a-InGaZnO₄ terminated by OH at an areal density of 6.9 nm⁻², band of the antisymmetric Ga-O stretch of OH bonded to Ga and W (mixed with the skeletal bend at W bonded to four F and three O; symmetric W-O stretch of OH bonded to Ga and W; one mode per cell) at the reacting site after the step O-WF5* + H2O → O-WF4(OH)* + HF (earlier: WF6 binds at O-H and loses F as HF), 1.2 nm² cell | r2SCAN+rVV10 (remark: such values missed their lab check in r2SCAN+rVV10; one small patch, and a learned potential made the glass; the product may have lower forms) | ν̃_harm: 494 cm-1 | vibrational wavenumber in the harmonic approximation with hydrogen exchanged for deuterium: 472 cm-1
nonpolar orthorhombic Pbcn HfO₂ co-doped with 6.25% Sc on the cation sublattice and 3.12% H on the anion sublattice, stress-free, one quasi-random Hf30Sc2O62H2 cell | DFT-PBEsol (remark: not checked against measurements) | shortest axis of the pseudocubic unit cell: 4.907 Å | intermediate pseudocubic lattice parameter: 5.198 Å | largest pseudocubic lattice parameter: 5.703 Å
gaseous Mo(NH2NH)(OH)Cl3 | ωB97M-V//ωB97X-D3(BJ) | 2S + 1 of the lowest-energy spin state: 2
In-Ga-Zn oxide (amorphous, 1:3:6 metal atomic ratio), O atom (bonded to 1 In, 1 Ga and 1 Zn; to 1 In, 1 Ga and 2 Zn without the defect; 2.67 Å from the defect) at an O vacancy holding one H (charge -1; as H on metal; the missing O was bonded to 1 In, 1 Ga and 2 Zn; nearest metals Zn at 1.6 Å, Zn at 1.8 Å, Ga at 2.2 Å, In at 2.3 Å and Zn at 2.6 Å) | LAK on r2SCAN geometries (remark: such values missed their lab check; a learned potential made the glass; it may ionize in a larger cell; metals trap two of the electrons, and in HSE06 such forms are almost never as stable as charge +1) | ¹⁷O QCC (C_Q): -5.19 MHz
α-Al2O3 in R-3c, La on Al's site next to Y on Al's site, charge -1, spin 1/2, about C1 symmetry, nucleus: O with 3 Al at 1.80 to 2.00 Å and 1 La at 2.43 Å, 3.09 Å from the atom with the most spin | hybrid DFT (HSE06) | ¹⁷O A_iso: -58.3 MHz | axial component of the ¹⁷O hyperfine tensor, (A∥ − A_iso)/2: -3.59 MHz | quadrupolar coupling constant χ of oxygen-17: 3.70 MHz | EFG asymmetry parameter η: 0.57 | N↑ − N↓ in the atom's Voronoi cell: 0.063 electrons | integrated s spin density inside the atomic PAW sphere: 0.006 electrons
carbon vacancy close to the interface between a SiO₂ overlayer and 4H-SiC(11̄00), 3.8 Å into the 4H-SiC from interface 2, at a site bonded to 4 Si | HISS (remark: one site in one model; the same calculation in HSE06 missed its lab check) | disproportionation energy U_eff for 2 D^q → D^(q+1) + D^(q−1), q = +1: 0.18 eV | disproportionation energy U_eff for 2 D^q → D^(q+1) + D^(q−1), q = 0: 1.14 eV | disproportionation energy U_eff for 2 D^q → D^(q+1) + D^(q−1), q = -1: 0.07 eV
hafnon (HfO₄Si), Cu atom occupying a Hf lattice site (Cu_{Hf}) | DFT (r2SCAN) (remark: the spin is unsure) | number of unpaired spins in charge state +1: 2 | number of unpaired spins in charge state 0: 3 | number of unpaired spins in charge state -1: 2 | number of unpaired spins in charge state -2: 1 | number of unpaired spins in charge state -3: 0.0 | Cu local moment for q = +1 (PAW sphere): 0.99 μB
O on N's site with added H near the interface of pseudomorphic Al0.25Ga0.75N on GaN(0001), 3.4 Å into the Al0.25Ga0.75N from interface 1, the Ga face, (0001), of GaN against Al0.25Ga0.75N | HISS (remark: one site in one model; its depth differs with its charge; the same calculation in HSE06 missed its lab check) | (+2/0) charge transition level above the VBM of GaN: 2.90 eV
CHOH adsorbed on Rh(111) precovered with 1.3 acac per nm², 1.57 nm² cell, acac: acetylacetonate | rev-vdW-DF2 | total net Bader charge summed over the adsorbate atoms: -0.08 e | work-function difference between the surface with and without the adsorbate: -0.01 eV | highest harmonic wavenumber of the adsorbate: 2741 cm-1
α-cristobalite SiO2(101) with 4.9 single silanols per nm², C atom (bonded to 2 H, O and C; one of 4 alike) of intact adsorbed Zr(OEt)4, coverage 0.61 per nm² | r2SCAN+rVV10 | length of the C–H bond: 1.10 Å | length of the C–O bond: 1.40 Å | bonded C–C distance: 1.52 Å | height along the surface normal, measured from the adsorbate-free slab's topmost heavy atom: 4.1 Å
Ga-Zn-O in the amorphous phase (Ga:Zn at. ratio 1:2), O atom (bonded to 1 Ga and 2 Zn; to 1 Ga and 3 Zn without the defect; 3.46 Å from the defect) at interstitial H (charge -1; as a hydroxyl; nearest metals Zn at 2.2 Å, Zn at 2.4 Å, Zn at 2.5 Å, Zn at 2.6 Å and Zn at 2.7 Å) | LAK on r2SCAN geometries (remark: such values missed their lab check; a learned potential made the glass; metals trap two of the electrons, and in HSE06 such forms are almost never as stable as charge +1; includes a lasting rearrangement of the glass; the sign means little, as η is near 1) | ¹⁷O QCC (C_Q): 3.14 MHz
organosilicate glass (SiCOH) with one methyl group to each Si (modelled as Si22C22O33H66), reaction Si-CH3 + CH3OH → Si-OCH3 + CH4 of one molecule with one Si-CH3 bond, at one 1.85 Å bond picked for a low transition state, with the attacked Si bonded to 2 O and 2 C, and the leaving C to 3 H and 1 Si at angles of 111°, 111° and 112° to the bond | transition-state theory on r2SCAN+rVV10 (remark: not checked against measurements; the glass is a bond-switching model; no tunnelling or back reaction) | decadic logarithm of the kinetic prefactor in s⁻¹ with the zero-point vibrational term at 900 °C: 12.9
In-Ga-Zn oxide (amorphous, 1:3:2 metal atomic ratio), H atom (neighbours Ga at 1.58 Å (which has 4 O), Zn at 2.08 Å (4 O); nearest O at 2.70 and 2.70 Å) at an O vacancy with one H 3.6 Å away (charge -1; as H on metal; the missing O was bonded to 1 Ga and 3 Zn; the metals nearest to the vacant site are Zn at 1.2 Å, Ga at 1.6 Å, Zn at 2.4 Å, Ga at 3.0 Å and Ga at 3.5 Å) | LAK on r2SCAN geometries (remark: such values missed their lab check, which had only other elements; a learned potential made the glass; metals trap two of the electrons, and in HSE06 such forms are almost never as stable as charge +1) | ²H NMR quadrupolar coupling parameter C_Q: 0.081 MHz | EFG asymmetry parameter η: 0.09
cubic diamond (C), Nb at a substitutional site (Nb_{C}), charge -1, spin 1, about Td symmetry, nucleus: C with 4 C at 1.49 to 1.56 Å, 2.59 Å from the atom with the most spin, mean of 12 alike | r2SCAN on HSE06 geometries (remark: in a test radical the isotropic part was over 25% off the all-electron value) | isotropic ¹³C hyperfine coupling constant: 30.8 MHz | dipolar part of the ¹³C hyperfine interaction, (A∥ − A_iso)/2: 1.18 MHz
ordered Mg₀.₁₂₅Zn₀.₈₇₅Se in F4̄3m, Si atom occupying a Zn lattice site (Si_{Zn}), an ordered alloy, on the 24g site with 4 Se neighbours at a mean 2.46 Å | DD-RSH-CAM | r_min(Si–Se), charge state q = +2: 2.30 Å | off-center displacement of Si (charge state +2): 0.00 Å | r_min(Si–Se), charge state q = 0: 2.40 Å | off-center displacement of Si (charge state 0): 1.53 Å
the aqueous cleavage of the Y-O bond of Y(OH)2(H2O)-OY(OH)2(H2O) (a cluster model of Y2O3) by HF with H3O⁺, 3 further explicit waters, etchant at 1 mol/L, its parts already together, a path on which the metal first binds the new group | ωB97M-V/SMD//B3LYP-D4 (remark: this method missed its lab check; the change with temperature is unreliable; the metal has fewer neighbors than in many solids, so may react far more easily than its film; the metal may hold too few waters; ωB97M-V's barriers on metals are below measured ones; forms with a further bridge, which can be much lower, were left out) | log10 of the per-bond transition state theory rate in s⁻¹ at 80 °C with 1 M preformed etchant complex: 6.5
amorphous In-Ga-Zn oxide (In:Ga:Zn = 4:1:1), Ga atom (bonded to 5 O; 3.98 Å from the defect) at an O vacancy (charge 0; the missing O was bonded to 2 In and 1 Ga; nearest metals Ga at 1.6 Å, In at 1.8 Å, In at 2.5 Å, In at 3.3 Å and In at 3.5 Å) | DFT (r2SCAN) (remark: not checked against measurements; a learned potential made the glass; with the core hole its sign may differ) | initial-state Ga 1s binding energy relative to the average for gallium in the defect-free film: 0.20 eV | initial-state gallium 1s core-electron binding energy minus that of the same atom without the defect: 0.05 eV
subsurface interstitial F under the Si-terminated TaSi2(10-12) surface, the most weakly bound atom of an adsorbed layer of 9.8 F atoms/nm² (10 per cell), with the others left on the surface, most stable site up to 2.15 Å deep | rev-vdW-DF2 (remark: the layer reconstructs the surface, and other reconstructions may be lower; metastable, as a structure with a displaced host atom lies over 1 eV lower) | vertical position of F above the clean surface's outermost atoms: -2.07 Å | minimum F–Si interatomic distance: 1.82 Å | minimum F–Ta interatomic distance: 2.21 Å | d(F–F) to the nearest other atom of the adlayer: 4.35 Å | q_Bader(F): -0.92 e
(2×1)-reconstructed Si(100) surface with each dimer atom capped by one F, Cl atom (bonded to Al) of intact adsorbed AlMe2Cl, coverage 0.85 per nm² | r2SCAN ΔSCF on r2SCAN+rVV10 geometries (remark: not checked against measurements; at best metastable, as a reacted form is lower) | Cl 2p3/2 CLS relative to Cl bonded to Al in gas-phase dimethylaluminium chloride: -0.98 eV | initial-state part of the Cl 2p3/2 shift (relative to Cl bonded to Al in gaseous AlMe2Cl): 1.02 eV | final-state (screening) part of the Cl 2p3/2 shift (relative to Cl bonded to Al in gaseous AlMe2Cl): -2.00 eV
antiferrodistortive O₃SrTi, Cd atom occupying a Ti lattice site (Cd_{Ti}), charge -1, spin 1/2, about C1 symmetry, nucleus: O with 1 Ti at 1.81 Å, 1 Cd at 2.14 Å and 4 Sr at 2.58 to 3.04 Å, 5.01 Å from the atom with the most spin | r2SCAN on HSE06 geometries (remark: this charge is never the stable one; some of the distortion may be the host's own; in a test radical the isotropic part was over 25% off the all-electron value) | ¹⁷O A_iso: -5.65 MHz | axial component of the ¹⁷O hyperfine tensor, (A∥ − A_iso)/2: -3.02 MHz
scandium- and chlorine-doped tetragonal ZrO₂ (space group P42/nmc) with Sc on 6.25% of the cation sites and Cl on 3.12% of the anion sites, stress-free, one quasi-random Zr30Sc2O62Cl2 cell | DFT-PBEsol (remark: the same calculation in r2SCAN+rVV10 missed its lab check; the tetragonal cell is distorted, and is tetragonal only on average) | ΔE relative to the polar Pca2_1 phase: 28.9 meV per formula unit
rutile GeO₂ in P4₂/mnm, Ru atom occupying a Ge lattice site (Ru_{Ge}), charge +1, spin 3/2, about D2h symmetry, nucleus: Ru with 6 O at 1.91 to 1.94 Å, part of the defect and with the most spin | r2SCAN on HSE06 geometries (remark: not checked against measurements) | ¹⁰¹Ru nuclear quadrupole coupling constant e²qQ/h: 55.2 MHz
the reaction TaI* → Ta* + I* on Al-terminated Al3Ta(110) precovered with 17.2 Al per nm², 1.4 nm² cell | harmonic transition-state theory on r2SCAN+rVV10//rev-vdW-DF2 (remark: the same calculation in rev-vdW-DF2 missed its lab check on clean surfaces' barriers; the surface itself rearranges; an adsorbed state may be short-lived; the barrier may be far too high, as the path may not begin at the reactant's lowest pose; only an estimate, as no saddle converged) | 200 °C forward rate constant, log10(k/s⁻¹): 3.0 | 300 °C forward rate constant, log10(k/s⁻¹): 4.8 | 400 °C forward rate constant, log10(k/s⁻¹): 6.1
aqueous cleavage of the Si-O bond of Si-OH at a corner of the cage Si4O6, whose other corners bear H (a cluster model of SiO2) by water (helped by H3PO4), 3 further explicit waters, etchant at 1 mol/L, associative path | ωB97M-V/SMD//B3LYP-D4 (remark: this method missed its lab check; a structure keeps a stray imaginary mode) | activation free energy at 25 °C (largest rise from the reactants or any earlier minimum): 58.9 kJ/mol | log10 of the reaction rate per bond in 1/s from the Eyring equation at 25 °C with 1 M etchant: 2.5 | log k2 (Eyring, per bond, k2 in M⁻¹ s⁻¹, 25 °C, infinite dilution): 2.5